DFT results

[DFT-r2SCAN] underdense amorphous InGaZnO₄ of density 5.24 g/cm³, O atom (neighbours Zn at 1.91 Å (which has 3 O), In at 2.06 Å (4 O), In at 2.29 Å (6 O); 1.98 Å from the defect) with the most spin in its sphere at an O vacancy holding one H (charge 0; as H on metal; the missing O was bonded to 1 In and 2 Zn; nearest metals Zn at 1.8 Å, In at 1.9 Å, Zn at 2.1 Å, Zn at 2.5 Å and Zn at 3.2 Å) (remark: a learned potential made the glass; this form is never the stable one in HSE06): local s spin magnetization inside the PAW sphere = 0.008 electrons, p contribution to the atom's net spin in its projector augmented-wave (PAW) sphere = 0.125 electrons